DFT results

r2SCAN+rVV10//rev-vdW-DF2 gives the reaction Rh(acac)3* + O* → Rh(acac)2* + CH3C(O)2CHC(CH3)O* on Rh(100) (acac: acetylacetonate) (remark: the same calculation in rev-vdW-DF2 missed its lab check; the path may rise further; only an estimate, as no saddle converged) a reaction barrier referenced to the separately adsorbed reactants of 0.89 eV.
HSE06 on r2SCAN geometries predicts that an In atom (bonded to 5 O at 2.09 to 2.18 Å) in amorphous In-Zn oxide (In:Zn = 1:5) (defect-free, quenched sample 5) (remark: such values missed their lab check, which had only other elements; a learned potential made the glass) has a ¹¹⁵In nuclear quadrupole coupling constant (C_Q) of 214 MHz.
DFT-HSE06 gives a phosphorus-on-gallium antisite (PGa) in cubic gallium(III) phosphide (charge +1, spin 1/2, about C3v symmetry, nucleus: Ga with 4 P at 2.36 Å, 5.87 Å from the atom with the most spin, mean of 3 alike) (remark: the isotropic part lacks core polarization) an A_iso(⁶⁹Ga) of 37.9 MHz and an anisotropic part (A∥ − a_iso)/2 of the ⁶⁹Ga hyperfine interaction of 2.03 MHz.
HSE06 on r2SCAN geometries gives an O atom (bonded to 1 Ga and 2 Zn at 1.86 to 2.04 Å) in Ga-Zn-O in the amorphous phase (Ga:Zn at. ratio 1:1) (quenched structure 4, no defects) (remark: such values missed their lab check; a learned potential made the glass) a NQCC C_Q for ¹⁷O of 4.39 MHz.
r2SCAN-D4/SMD//B3LYP-D4 gives aqueous-phase acidic Si–Br hydrolysis with H₃O⁺ in a Si(SiH₃)₃–Br cluster representing silicon after halogen etching (2 added explicit waters, c(etchant) = 1 mol/L, along the associative path) (remark: this method missed its lab check; in ωB97M-V/SMD it lies below a neighboring minimum, so is no barrier from that side; probably too high, as the hydronium must stay beside the bond) a Gibbs free energy change at 25 °C from the separated reactants to transition state 1 (Si-O bond-forming step) of 54.8 kJ/mol.
ωB97X-D3(BJ) predicts that gas-phase ligand exchange between Ta(CH₃)₂Cl₃ and Al(CH₃)₃ to form Ta(CH₃)₃Cl₂ and Al(CH₃)₂Cl has a r_Ta–C (new bond in product 1) of 2.14 Å, a Ta-C Mayer BO (bond formed, product 1) of 1.10, a q_Ta (Hirshfeld, product 1) of 0.68 e, a r_Al–Cl (new bond in product 2) of 2.11 Å, a BO_Mayer(Al–Cl) of the new bond in product 2 of 1.14 and a Hirshfeld atomic charge of Al in the second reaction product of 0.58 e.
rev-vdW-DF2 predicts that the net deposition reaction of ZrSi₂(s) from Zr(N(CH₃)₂)4(g) and 2 SiH₃CH₃(g), releasing 4 CH₃NCH₂(g), 4 H₂(g) and 2 CH₄(g) (remark: this method missed its lab check, putting depositions too far uphill) has an electronic reaction energy ΔE_r of 3.62 eV, a reaction free energy at 200 °C with each gas at 1 bar of -1.18 eV, a reaction free energy at 300 °C with each gas at 1 bar of -2.05 eV and a reaction free energy at 400 °C with each gas at 1 bar of -2.92 eV.
r2SCAN+rVV10//rev-vdW-DF2 predicts that the reaction Si3H8* → SiH3SiHSiH3* + H* on Si-terminated Mo3Si(110) precovered with 8.9 Cl per nm² (1.35 nm² cell) (remark: the same calculation in rev-vdW-DF2 missed its lab check on clean surfaces' barriers; the saddle has no imaginary mode on a rigid slab; the layer rearranges into a higher form than its reference, and a lower one may exist; the barrier may be too low, as DFT didn't follow the whole path; the saddle is mainly another motion than the bond's breaking; it binds differently on the clean surface) has a difference in gas-referenced transition-state energy between the covered and clean surfaces (covered − clean) of 3.81 eV.